First-principles data

Calculations on F GB diffusion in fcc Ir (along the Σ7 (321)[-111] symmetric tilt GB) with PBEsol (remark: the same calculation in r2SCAN missed its lab check) yield a segregation energy relative to the most stable site in bulk Ir (negative = favourable) of -1.64 eV.
With transition-state theory on r2SCAN+rVV10, we obtain for the reaction O-H* + O-GeH3* → (O)2GeH2* + H2 (later ligand exchange; following O-H* + Ge2H6 → O-GeH3* + GeH4; the grafted Ge is bonded to one O of the surface; GeH3 = germyl) on amorphous SiO2 with 4.1 OH per nm² (1.45 nm² cell) (remark: this method missed its lab check on barriers; may be largely strain; one patch of a glass that a learned potential made) a log10 of the rate constant in s⁻¹ at 100 °C of -14.1, a log10 of the rate constant in s⁻¹ at 200 °C of -8.7, a log10 of the rate constant in s⁻¹ at 300 °C of -5.2 and a log10 of the rate constant in s⁻¹ at 400 °C of -2.7.
With r2SCAN, we obtain for an In atom (neighbours O at 2.07, 2.09, 2.12, 2.13 and 2.16 Å; nearest metal In at 3.16 Å; 5.01 Å from the defect) at an O vacancy holding one H (charge 0; as H on metal; the missing O was bonded to 2 Ga and 1 Zn; nearest metals Ga at 2.0 Å, Zn at 2.0 Å, Ga at 2.1 Å, Ga at 3.4 Å and Zn at 3.9 Å) in amorphous indium gallium zinc oxide with an atomic ratio of In:Ga:Zn = 1:3:2 (remark: a learned potential made the glass; this form is never the stable one in HSE06) an integrated s spin density within the atom's PAW sphere of 0.006 electrons, a p component of the local spin magnetization in the PAW sphere of 0.004 electrons and a d-orbital spin population in the atom's PAW sphere of 0.001 electrons.
With r2SCAN, we obtain for O trapped at a vacancy of Ru in RuTi (Pm-3m) (O next to 1 Ru and 4 Ti) (remark: not checked against measurements) a binding energy of interstitial oxygen to the vacancy excluding ZPE (positive for attraction) of 2.54 eV and an interstitial O–vacancy binding energy including zero-point energy (positive = attractive) of 2.54 eV.
With r2SCAN+rVV10, we obtain for the reaction InCH3(g) + NH2* → NH(InH(CH3))* (insertion in a surface bond) at a surface In atom on H-precovered InN(0001), reaction site excepted (H coverage of 3/4 monolayer, adjacent In-H group, surface supercell of 1.30 nm²) (remark: the surface rearranged as it relaxed) an In-N internuclear distance across the new bond in the optimized product structure of 2.01 angstrom and an In-H internuclear distance across the new bond in the optimized product structure of 2.01 angstrom.
Calculations on an anatase cell of 16 TiO2 units in which phosphorus replaces 1 of the titanium atoms and nitrogen replaces 1 of the oxygen atoms (minimum-energy configuration among those examined, symmetry P1, at zero applied stress, ideal anatase axes ordered a ≤ b) with PBEsol (remark: not checked against measurements; the cell is polar, so this may be a frozen ferroelectric's response; includes local shifts around the defects) yield an ionic polarisation (point-charge model, formal valences) of 10.2 μC/cm2.
Calculations on HF-mediated Si–N bond cleavage in the Si(NH2)2(OH)-NHSiH3 cluster model of SiN_x in water (no additional explicit waters, 1 M etchant, associative alternative to the lowest path found) with ωB97M-V/SMD//B3LYP-D4 (remark: this method missed its lab check; ωB97M-V's Si-N barriers are far below those from measured etch rates) yield an overall free-energy barrier ΔG‡ (25 °C, largest climb from the reactants or any earlier minimum) of 120.8 kJ mol⁻¹.
With r2SCAN ΔSCF on HSE06 geometries, we obtain for a Si atom (bonded to 2 Si at 2.36 Å and 1 Ge at 2.48 Å; 2.1 Å from the defect's centre; 6.0 Å into the Si0.5Ge0.5 from the interface) at a Ge vacancy (charge -2; 4.9 Å into the Si0.5Ge0.5 from the interface) in a stack of Si0.5Ge0.5 grown pseudomorphically on Si(001) (remark: atoms' shifts narrowly missed their lab check; one small model of the interface; the frozen core made Si's shifts 12% too large in test molecules) a ΔEB(Si 2p) with respect to the mean EB inside the Si0.5Ge0.5 without the defect of -0.79 eV.
With PBEsol, we obtain for the polar Pca2₁ phase of Hf0.5Zr0.5O2 with 12.5 cat.% Ti ((111) epitaxial film, biaxial strain of +2%, alloy modelled by one Hf14Zr14Ti4O64 SQS, spatially uniform switching by oxygen transit through the metal planes, via Pbcm) (remark: the same calculation in r2SCAN+rVV10 missed its lab check; real films switch at far lower fields) an intrinsic coercive field from the maximum slope of the switching path, forward of 13.4 MV/cm and a theoretical intrinsic coercivity from the steepest slope of the polarization-reversal path, backward of 14.7 MV/cm.
Calculations on an ordered monolayer of the thiol C6H6S (R-SH → RS* + ½ H2, R = phenyl) on bare (111)-oriented aluminum surface (4.15 molecules/nm², 2 per cell) with rev-vdW-DF2 yield an average number of bonds anchoring the adsorbate to the surface of 2 per molecule and an average S–Al bond length (molecule–surface) of 2.46 angstrom.
With r2SCAN on HSE06 geometries, we obtain for S on Si's site next to Se on Si's site in diamond cubic Si (Fd-3m) (charge +1, spin 1/2, about C3v symmetry) (remark: probably depends on the cell's size; sensitive to the k-mesh) a total spin population on the S atoms of 0.02 electrons, a total spin population on the Se atoms of 0.02 electrons and a total spin population on the Si atoms of 0.96 electrons.
Calculations on a free-standing 0.81 nm diameter [100] nanowire of cubic OsSi (osmium monosilicide) (Pm-3m) (12-atom Os6Si6 repeat unit) with RPBE on rescaled r2SCAN geometries (remark: functionals differ widely on its moments; its moments gain little, and may vanish with more k-points) yield a largest atomic moment, m_max of 0.00 μB.
Calculations on an H atom (neighbours Ga at 1.62 Å (which has 4 O), Zn at 2.05 Å (4 O); nearest O at 2.63 and 2.72 Å) at an O vacancy holding two H (charge 0; as two H on metals; the missing O was bonded to 2 Ga and 1 Zn; nearest metals Ga at 1.7 Å, Zn at 2.6 Å, Ga at 2.6 Å, Ga at 3.1 Å and Ga at 3.1 Å) in amorphous indium gallium zinc oxide with an atomic ratio of In:Ga:Zn = 1:2:1 with HSE06 on r2SCAN geometries (remark: such values missed their lab check, which had only other elements; a learned potential made the glass; includes a lasting rearrangement of the glass) yield a C_Q (e²qQ/h) of ²H of 0.058 MHz and an EFG asymmetry parameter η of 0.31.
With DD-r2SCAN, we obtain for Ge on Si's site next to a vacancy of C in 4H-SiC (P63mc) (on the hexagonal site of Si and the quasi-cubic site of C, net spin 1 μB at charge -1 and 0 μB at charge -2) (remark: such values missed their lab check) a ΔE_rel at q = -1, initial geometry q = -2 of 0.64 eV, a Huang–Rhys factor S for relaxation in charge state -1 from the geometry of charge state -2 of 23, an effective phonon energy ħΩ in charge state -1, along the -1/-2 configuration coordinate of 25 meV, a ΔE_rel at q = -2, initial geometry q = -1 of 0.73 eV, a Huang–Rhys factor S for relaxation in charge state -2 from the geometry of charge state -1 of 19 and an effective phonon energy ħΩ in charge state -2, along the -1/-2 configuration coordinate of 35 meV.
Calculations on the Mg–Zr complex (MgIn–ZrIn) in bixbyite indium oxide (Ia-3) (charge +1, spin 1/2, on the In site with 6 O at a mean 2.18 Å and the In site with 6 O at a mean 2.19 Å, about C1 symmetry, nucleus: O with 1 Mg at 2.19 Å and 2 In at 2.19 to 2.29 Å, with the most spin) with HSE06 yield an a_iso(¹⁷O) of -43.4 MHz, a ¹⁷O dipolar hyperfine coupling T (A∥ = a_iso + 2T) of -117 MHz, a ¹⁷O nuclear quadrupole coupling e²Qq/h of -13.7 MHz, an EFG asymmetry parameter η of 0.15, a site spin magnetisation (Voronoi-cell integration) of 0.784 electrons and a PAW-sphere s spin population of the atom of 0.011 electrons.
Calculations on interstitial H in amorphous In-Y oxide (In:Y = 5:1) (charge +1, as a hydroxyl whose O is bonded to In at 2.12 Å, In at 2.28 Å, In at 2.28 Å, with the next O 2.09 Å from H) with r2SCAN (remark: a learned potential made the glass; this method's wavenumbers just missed their lab check) yield a harmonic O-H stretching frequency of 3444 1/cm, an O-H bond length of 0.981 angstrom and a QTAIM charge of H of 0.59 e.
Calculations on one impact of a neutral 50 eV Ar atom on bare Mo(110) (incident along the normal, aimed at a point 0.1 Å from the middle of the widest gap between the top atoms, on a line that passes 1.56 Å from Mo at the top and 1.72 Å from Mo at the top, slab at 0 K, depths below the host's highest atom, negative above it) with r2SCAN molecular dynamics (remark: one trajectory, not a mean) yield a projectile depth in the 0.8 fs snapshot of -3.92 angstrom, a projectile depth in the 5 fs snapshot of -3.27 angstrom, a projectile depth in the 9.2 fs snapshot of -2.62 angstrom, a projectile depth in the 13.4 fs snapshot of -1.97 angstrom, a projectile depth in the 17.7 fs snapshot of -1.32 angstrom and a projectile depth in the 22.4 fs snapshot of -0.68 angstrom.
Calculations on a C atom (in CH3; bonded to 3 H, and to Zn of the surface; one of 2 alike) of the adsorbed product of the step AlMe2* → AlMe* + Me* (earlier: AlMe3 monomer dissociates at its bond to Me) on bare wurtzite ZnO(10-10) (coverage 0.75 per nm²) with r2SCAN on r2SCAN+rVV10 geometries (remark: the product may have lower forms) yield a C Bader charge (ground state) of -0.38 e, a Bader charge on core-ionised C, counting the hole's positive charge of -1.17 e, a screening electrons gained by the adsorbate with the core hole (Bader count, which overstates charge transfer) of 0.41 and a range of initial-state C 1s core-level shifts among like atoms (max − min) of 0.18 eV.
Calculations on one impact of a neutral 75 eV Ar atom on clean (0001)-oriented ruthenium surface (incidence: normal, aim offset: 0.1 Å from the highest Ru, impact parameters: 0.10 Å (Ru, top) and 1.48 Å (Ru, 2.0 Å below top), slab: 0 K, depth origin: highest host atom (negative = above)) with r2SCAN molecular dynamics (remark: one trajectory, not a mean) yield a potential energy change at 22.7 fs of 9.28 eV, a potential energy change at 29.4 fs of 17.39 eV, a potential energy change at 36.4 fs of 22.78 eV, a potential energy change at 43.3 fs of 15.53 eV, a potential energy change at 50.2 fs of 18.33 eV and a potential energy change at 93.8 fs of 40.96 eV.
Calculations on Cu_i point defect near the interface of a-Al2O3 on a-InGaZn4O7 (1.8 Å into the amorphous Al2O3 from interface 1, bonded to 4 O at charge +3, bonded to 4 O at charge +1, Fermi level at the VBM of amorphous InGaZn4O7, against fcc Cu) with HISS (remark: one site in one model; a hybrid's energy for a metal is a doubtful reference; not checked against measurements) yield a formation energy for a defect charge of +1 of -1.99 eV.
With ωB97X-D3(BJ), we obtain for the saddle point for the gas-phase Zn(C2H5)2 + O → Zn(CH3CH)(C2H5) + OH abstraction reaction (triplet channel) a summed atomic spin populations Σρ_spin of the reactant 1 fragment of 1.40.
Calculations on a substitutional C impurity at the O site (CO) in beta-gallium oxide (charge -1, spin 1/2, on the O site with 3 Ga at a mean 1.87 Å, about Cs symmetry, nucleus: O with 3 Ga at 1.84 to 1.96 Å, 2.99 Å from the atom with the most spin) with HSE06 yield a principal component of A(¹⁷O) with the smallest absolute value of -9.76 MHz, an intermediate-magnitude principal value of the ¹⁷O hyperfine tensor of -9.78 MHz, a ¹⁷O A-tensor eigenvalue of largest magnitude of -22.5 MHz and a core-polarisation term of the isotropic ¹⁷O HFCC of 3.22 MHz.
Calculations on one impact of a neutral 50 eV Ar atom on β-Si3N4(0001) with 6.0 F and 6.0 NH per nm² (incident along the normal, aimed at a point 0.1 Å from the highest Si atom, on a line that passes 0.93 Å from F 1.1 Å above the top and 0.10 Å from Si 0.1 Å below the top, slab at 0 K, depths below the host's highest atom, negative above it) with r2SCAN molecular dynamics (remark: one trajectory, not a mean) yield a distance between the projectile and the closest atom at time 26.1 fs of 1.55 angstrom, a distance between the projectile and the closest atom at time 39.7 fs of 2.04 angstrom, a distance between the projectile and the closest atom at time 58.6 fs of 2.26 angstrom, a distance between the projectile and the closest atom at time 76.5 fs of 2.84 angstrom, a distance between the projectile and the closest atom at time 93.5 fs of 3.04 angstrom and a distance between the projectile and the closest atom at time 110.2 fs of 3.33 angstrom.
With r2SCAN on r2SCAN+rVV10 geometries, we obtain for a surface Cu atom (bonded to 8 Cu, and to N of the adsorbate; 0.2 Å above the adsorbate-free surface's top heavy atom; one of 3 alike) beside the adsorbed product of the step Ti(NMe2)4 → Ti(NMe2)3* + NMe2* on bare (100)-oriented copper surface (surface coverage 0.99 nm⁻²) (remark: the product may have lower forms) a Cu Bader charge (ground state) of 0.20 e, a Bader charge on core-ionised Cu, counting the hole's positive charge of 0.68 e and a range of initial-state Cu 2p3/2 core-level shifts among like atoms (max − min) of 0.21 eV.